Relaxed structures from a DFT study of Ag on Zn's site in MgZnSe2 (P-4m2)

They can include metastable forms and reference structures, such as a clean host or a free molecule. Learned potentials proposed many of the starting structures, and made any amorphous part.

A periodic cell (AgMg12Se24Zn11, net moment 1 μB), relaxed in DD-RSH-CAM:
48
Lattice="-4.0806 -8.1612 -5.8158 4.0806 -8.1612 5.8158 -8.1612 4.0806 5.8158" pbc="T T T"
Zn -6.164 -6.135 -2.947
Se -2.058 -12.213 -1.525
Se -6.132 -8.152 -1.502
Se -6.118 -4.102 -1.538
Se -2.04 -8.215 -1.378
Se -2.03 -4.027 -1.388
Mg -8.162 -8.152 0.01
Mg -4.134 -8.155 0.044
Mg -8.144 -4.063 -0.02
Mg -4.133 -4.081 0.029
Se -0.128 -14.294 1.423
Se -8.04 -2.034 1.439
Se -4.091 -10.213 1.515
Se -0.011 -10.23 1.492
Se -8.149 -6.1 1.503
Se -4.09 -6.113 1.527
Se 0.012 -6.113 1.521
Se -4.034 -2.032 1.508
Se 0.012 -2.011 1.509
Zn -6.125 -10.206 2.92
Zn -2.045 -10.209 2.907
Zn -10.189 -6.089 2.879
Zn -6.126 -6.112 2.929
Zn -2.037 -6.107 2.906
Ag -10.216 -2.043 2.881
Zn -6.086 -2.03 2.886
Zn -2.017 -2.033 2.922
Se -6.125 -12.246 4.312
Se -6.117 -8.161 4.309
Se -2.025 -8.154 4.277
Se 2.017 -8.191 4.279
Se -6.104 -4.064 4.312
Se -2.036 -4.075 4.313
Se -6.108 0.001 4.312
Mg -8.172 -8.18 5.787
Mg -4.055 -8.171 5.791
Mg -0.01 -8.167 5.812
Mg -4.073 -4.079 5.821
Mg -0.004 -4.084 5.821
Mg -8.103 -4.074 5.853
Mg -8.101 0.009 5.855
Se -4.094 -6.132 7.309
Se -0.055 -6.127 7.308
Se -4.078 -2.037 7.323
Zn -6.132 -6.153 8.685
Zn -2.069 -6.122 8.729
Zn -6.11 -2.039 8.726
Mg -4.102 -4.078 11.598

A periodic cell (AgMg12Se24Zn11, charge +1, net moment 2 μB), relaxed in DD-RSH-CAM with forces of up to 0.12 eV/Å left:
48
Lattice="-4.0806 -8.1612 -5.8158 4.0806 -8.1612 5.8158 -8.1612 4.0806 5.8158" pbc="T T T"
Zn -6.115 -6.128 -2.933
Ag -2.155 -6.047 -2.905
Se -2.057 -12.201 -1.521
Se -6.114 -8.144 -1.515
Se -6.094 -4.093 -1.518
Se -1.986 -8.221 -1.426
Se -1.957 -4 -1.378
Mg -8.182 -4.146 -0.079
Mg -8.15 -8.165 -0.007
Mg -4.121 -8.134 0.032
Mg -4.092 -4.083 0.034
Se -0.071 -14.327 1.357
Se -4.063 -10.194 1.496
Se 0.002 -10.248 1.52
Se -8.161 -6.114 1.489
Se -4.078 -6.111 1.528
Se -8.086 -2.06 1.464
Se -4.117 -2.033 1.523
Se -0.024 -1.991 1.539
Se 0 -6.117 1.563
Zn -10.202 -6.127 2.835
Zn -6.118 -10.202 2.875
Zn -2.043 -10.206 2.91
Zn -6.127 -6.112 2.899
Zn -2.051 -6.123 2.945
Zn -2.07 -2.039 2.934
Zn -6.083 -2.036 3.017
Se -6.128 -12.253 4.255
Se -6.137 -8.16 4.268
Se -2.051 -8.184 4.325
Se 2.001 -8.182 4.28
Se -6.127 -4.094 4.33
Se -2.052 -4.076 4.319
Se -6.122 0.023 4.323
Mg -8.165 -8.153 5.766
Mg -0.008 -8.162 5.823
Mg -4.124 -8.113 5.766
Mg -4.078 -4.078 5.826
Mg -0.008 -4.071 5.812
Mg -8.089 -4.077 5.911
Mg -8.084 0.019 5.921
Se -4.08 -6.133 7.314
Se 0.009 -6.116 7.301
Se -4.088 -2.035 7.318
Zn -6.11 -6.127 8.692
Zn -2.023 -6.132 8.686
Zn -6.104 -2.034 8.735
Mg -4.101 -4.133 11.542

A periodic cell (AgMg12Se24Zn11, charge +3), relaxed in DD-RSH-CAM:
48
Lattice="-4.0806 -8.1612 -5.8158 4.0806 -8.1612 5.8158 -8.1612 4.0806 5.8158" pbc="T T T"
Zn -6.324 -6.008 -2.624
Ag -1.862 -6.131 -1.666
Se -2.061 -12.312 -1.605
Se -6.03 -8.142 -1.539
Se -1.922 -8.534 -1.362
Se -6.241 -3.954 -1.33
Se -2 -3.731 -1.291
Mg -4.052 -12.223 -0.063
Mg -4.068 -8.238 0.029
Mg -8.076 -8.129 -0.029
Mg -8.418 -4.116 0.029
Mg -4.148 -4.032 0.084
Se -0.014 -14.316 1.292
Se -0.016 -6.157 1.413
Se -3.964 -6.148 1.428
Se -0.012 -10.327 1.548
Se -4.043 -10.25 1.498
Se -8.078 -6.094 1.48
Se -4.007 -1.979 1.516
Se 0.069 -1.965 1.496
Se -9.966 -1.964 1.661
Zn -6.132 -10.235 2.774
Zn -10.124 -6.28 2.778
Zn -6.001 -6.14 2.794
Zn -2.06 -10.189 2.928
Zn -1.979 -6.128 2.905
Zn -1.944 -2.038 2.887
Zn -5.561 -2.058 3.312
Se -6.173 -12.252 4.183
Se -6.141 -8.201 4.183
Se 1.968 -8.138 4.205
Se -2.038 -8.168 4.329
Se -6.066 -4.169 4.294
Se -2.001 -4.079 4.257
Se -6.083 0.041 4.306
Mg -8.187 -8.079 5.647
Mg -4.154 -7.918 5.615
Mg 0.016 -8.125 5.801
Mg -3.992 -4.135 5.802
Mg -8.01 -4.208 5.917
Mg -8.04 0.055 5.908
Se -4.073 -2.046 7.212
Se -4.016 -6.162 7.337
Se 0.137 -6.084 7.283
Zn -1.911 -6.141 8.637
Zn -6.098 -6.045 8.614
Zn -6.092 -2.06 8.6
Mg -4.142 -4.204 11.428

A periodic cell (AgMg12Se24Zn11, charge +2, net moment 1 μB), relaxed in DD-RSH-CAM with forces of up to 0.10 eV/Å left:
48
Lattice="-4.0806 -8.1612 -5.8158 4.0806 -8.1612 5.8158 -8.1612 4.0806 5.8158" pbc="T T T"
Zn -6.616 -6.059 -2.565
Ag -2.006 -6.133 -1.913
Se -1.972 -12.332 -1.466
Se -6.12 -8.165 -1.542
Se -6.2 -3.99 -1.424
Se -2.005 -8.525 -1.326
Se -2.032 -3.741 -1.306
Mg -4.066 -12.209 -0.065
Mg -12.125 -4.123 -0.065
Mg -8.162 -8.154 -0.006
Mg -4.138 -8.19 0.03
Mg -8.349 -4.075 -0.045
Mg -4.134 -4.052 0.041
Mg 0.038 -4.044 0.1
Se 0.782 -14.277 1.378
Se -8.156 -6.089 1.442
Se -9.06 -2.017 1.399
Se -4.091 -10.229 1.486
Se -4.018 -6.121 1.451
Se 0.009 -6.135 1.515
Se -4.093 -2 1.505
Se 0.06 -1.985 1.547
Se 0.005 -10.259 1.565
Zn -6.173 -10.226 2.802
Zn -6.088 -6.095 2.764
Zn -2.079 -10.164 2.882
Zn -10.133 -6.305 2.872
Zn -2.02 -6.141 2.922
Zn -2.009 -2.059 2.855
Zn -5.697 -2.025 3.27
Se -6.145 -12.302 4.127
Se -6.144 -8.139 4.116
Se -2.076 -8.181 4.339
Se -6.149 -4.132 4.278
Se -2.031 -4.074 4.265
Se -6.154 0.063 4.309
Se 2.096 -8.103 4.35
Mg -4.214 -8.137 5.696
Mg 0.013 -8.164 5.763
Mg -8.037 -8.109 5.753
Mg -4.063 -4.126 5.765
Mg -8.087 -4.131 5.914
Se -4.125 -6.167 7.247
Se 0.007 -6.111 7.238
Se -4.118 -2.067 7.227
Zn -2.075 -6.163 8.567
Zn -6.093 -5.99 8.697
Zn -6.086 -2.059 8.702
